rhombohedral Li8TaNb7O24 (R3, No. 146), Li vacancy diffusion, ion charge: 1, path: the easiest
functional: HSE06 on a learned potential's paths
migration energy barrier: 1.19 eV

4H-SiC, Mn hopping between interstitial positions, +2 charge state, unpaired electrons: 5
functional: RPA+ on r2SCAN's orbitals
remark: this method missed its lab check
barrier height for (0 0 1) in-plane migration: 2.48 eV

diamond-cubic Ge, Al hopping between interstitial positions, +1 charge state
functional: RPA+ on r2SCAN's orbitals
remark: r2SCAN's gap at that k-point is only 0.31 eV in one structure, and the RPA is unsure at small gaps
activation energy for 3D migration: 1.02 eV

zincblende BN, Au hopping between interstitial positions, -1 charge state
functional: RPA+ on HSE06's orbitals
remark: this method missed its lab check
activation energy for 3D migration: 5.71 eV

rutile SnO2, Li hopping between interstitial positions, +1 charge state
functional: DFT-HSE06
migration energy barrier along the [0 0 1] direction: 0.15 eV

zincblende GaAs, Ca hopping between interstitial positions, +2 charge state
functional: RPA+ on HSE06's orbitals
activation energy for 3D migration: 1.52 eV

θ-Al2O3, Li hopping between interstitial positions, +1 charge state
functional: DFT-r2SCAN
remark: this method missed its lab check
diffusion barrier along [0 1 0]: 0.38 eV

wurtzite ZnO, Ca hopping between interstitial positions, +2 charge state
functional: DFT-HSE06
remark: In r2SCAN a form with the displaced host atom further from the guest, or the host further rearranged, lies up to 0.3 eV below the lowest compact form; this method missed its lab check
barrier height for (0 0 1) in-plane migration: 0.49 eV

orthorhombic Cu(AsF6)F (Imma, No. 74), Cu vacancy diffusion, ion charge: 2, path: the easiest
functional: HSE06 on a learned potential's paths
migration energy barrier: 1.34 eV

ZrO2 (P42/nmc), Zn migration by the interstitial mechanism, tetragonal, charge 0
functional: DFT-r2SCAN
remark: The r2SCAN search in the smaller supercell gave a path whose top lies 0.3 eV above this path's highest saddle in that same cell; With this defect the whole of the smaller supercell can distort from the tetragonal structure, and fall in r2SCAN by 1.5 eV; The lowest form's or the saddle's largest moves, in the smaller cell and then in HSE06, add up to over 0.8 Å, so HSE06's value is less sure
migration energy for two-dimensional diffusion in the (0 0 1) plane: 1.46 eV
upper limit on E_mig for 3D diffusion: 1.73 eV

bixbyite In2O3, Li hopping between interstitial positions, +1 charge state
functional: DFT-r2SCAN
migration barrier for 3D diffusion: 0.44 eV

α-quartz GeO2, Mn hopping between interstitial positions, +2 charge state, unpaired electrons: 5
functional: DFT-HSE06
migration energy barrier along the [0 0 1] direction: 0.12 eV

α-quartz SiO2, B hopping between interstitial positions, -1 charge state
functional: DFT-r2SCAN
remark: The r2SCAN search in the smaller supercell gave a path whose top lies 0.4 eV above this path's highest saddle in that same cell
migration barrier for 3D diffusion: 2.51 eV

polar orthorhombic HfO2, Sn hopping between interstitial positions, +4 charge state
functional: DFT-r2SCAN
remark: r2SCAN's barrier changed by +0.41 eV from the smaller supercell to the larger, so it may not be converged in the cell's size
migration energy barrier along the [0 0 1] direction: 2.48 eV
E_m in the (0 1 0) plane (upper bound): 2.68 eV
upper limit on E_mig for 3D diffusion: 3.33 eV

monoclinic Na2Cu(NO3)4 (P2_1/c, No. 14), Na vacancy diffusion, ion charge: 1, path: the easiest
functional: r2SCAN on a learned potential's paths
migration energy barrier: 0.47 eV

X1-Ho2SiO5, Ho vacancy diffusion, ion charge: 3, path: the easiest
functional: r2SCAN on a learned potential's paths
migration energy barrier: 2.40 eV

orthorhombic MgGeN2 (Pna21), Mg migration by the vacancy mechanism, charge: 2, path: the easiest
functional: r2SCAN on a learned potential's paths
migration energy barrier: 0.85 eV

zincblende GaSb, Au hopping between interstitial positions, +1 charge state
functional: RPA+ on HSE06's orbitals
remark: The program warned of gap_may_close
activation energy for 3D migration: 0.32 eV

Y2O3, K migration by the interstitial mechanism, bixbyite, charge +1
functional: DFT-r2SCAN
remark: this method missed its lab check
activation energy for 3D migration: 1.57 eV

ordered zincblende Si0.5Ge0.5, He hopping between interstitial positions, neutral
functional: RPA+ on HSE06's orbitals
activation energy for 3D migration: 0.72 eV

monoclinic Sr5P8 (C2/m, No. 12), Sr vacancy diffusion, ion charge: 2, path: the easiest
functional: HSE06 on a learned potential's paths
migration energy barrier: 1.48 eV

rhombohedral BiScS3 (R3c, No. 161), Sc hopping between interstitial positions, ion charge: 3, path: the easiest
functional: HSE06 on a learned potential's paths
migration energy barrier: 1.77 eV

Y2C electride, Y vacancy diffusion, path: the easiest
functional: r2SCAN+rVV10 on a learned potential's paths
migration energy barrier: 1.38 eV

TiO2, N migration by the interstitial mechanism, anatase, charge +3
functional: DFT-HSE06
remark: this method missed its lab check
activation energy for 3D migration: 1.78 eV